First-principles data

At the HSE06 level, the (110) surface of Pt4CuGa (space group C2/m) (10.8 Å film) shows a computed band gap of 0.00 eV.
According to r2SCAN, the (100) surface of Cs2PbCl2Br2 (space group I4/mmm) (8.4 Å film) has a computed band gap of 3.16 eV.
According to r²SCAN+rVV10, LuNiIn2 (space group Cmcm, no. 63) has a computed band gap of 0.00 eV.
According to sX-LDA, the GaAl3AsSb3 (11-20) surface (space group P3m1, no. 156) (4.3 Å slab) has a computed band gap of 1.90 eV.
According to PBEsol, the Y2MnAsO8 (1 0 0) surface (space group I-4m2, no. 119) (7.1 Å slab) has a computed band gap of 0.85 eV.
According to LDA, the (100) surface of Pb2CdSeTe2 (space group C2/m) (13.0 Å film) has a computed band gap of 0.94 eV.
According to PBEsol, orthorhombic caesium dihydrogen arsenate has a computed band gap of 4.14 eV.
At the HSE06 level, the TiVMoCo (1 1 0) surface (space group F-43m, no. 216) (4.2 Å slab) shows a computed band gap of 0.00 eV.
At the PBEsol+DMFT level, a sheet of Nb3ReSe8 (space group Cm) (1 layer) shows a computed band gap of 0.00 eV.
Experiment gives In (I4/mmm) a band gap of 0 eV (a metal, no gap). According to LDA, In (space group I4/mmm) has a computed band gap of 0.00 eV.
According to HSE06, the MgLa2VO6 (11-20) surface (space group R-3, no. 148) (11.1 Å slab) has a computed band gap of 2.54 eV.
At the r2SCAN level, the MgZn5O6 (1 0 0) surface (space group C2/m, no. 12) (19.1 Å slab) shows a computed band gap of 1.67 eV.
At the HSE06 level, Co4SiGe (space group Pmn21, no. 31) shows a computed band gap of 0.00 eV.
At the r²SCAN+rVV10 level, Pd5PtB4 (space group C2, no. 5) shows a computed band gap of 0.00 eV.
According to optB88-vdW, the HfZrMoZn (1 1 0) surface (space group F-43m, no. 216) (7.0 Å slab) has a computed band gap of 0.00 eV.
At the HISS level, the (110) surface of Al2SiTe (space group I-42d) (18.9 Å film) shows a computed band gap of 1.37 eV.
At the HSE06 level, SrZn3 (space group Pmmn, no. 59) shows a computed band gap of 0.00 eV.
At the TASK level, the Li2CaI4 (1 1 0) surface (space group C2/m, no. 12) (13.0 Å slab) shows a computed band gap of 5.39 eV.
At the r2SCAN level, a (110)-oriented film of MgRuGa (ca. 14 Å thick, outermost gallium exchanged for aluminum) shows a computed band gap of 0.00 eV.
According to HSE03+SOC, the (010) surface of IrRhGe4 (space group I41/amd) (8.3 Å film) has a computed band gap of 0.00 eV.
According to PBEsol, the Pb3SnS4 (10-10) surface (space group R-3m, no. 166) (6.0 Å slab) (remark: doubtful: the gap is so narrow that the bands may be crossed or inverted) has a computed band gap of 0.10 eV.
According to PBEsol, the Pd3AgTe (0 1 0) surface (space group P21/m, no. 11) (4.7 Å slab) has a computed band gap of 0.00 eV.
At the HSE06 level, the Zr6Ga2Al (10-10) surface (space group P-62m, no. 189) (13.0 Å slab) shows a computed band gap of 0.00 eV.
In the lab, bulk YB4 (tetragonal, P4/mbm) shows a band gap of 0 eV (a metal, no gap). At the LDA level, the (101) surface of YB4 (space group P4/mbm) (6.9 Å film) shows a computed band gap of 0.00 eV.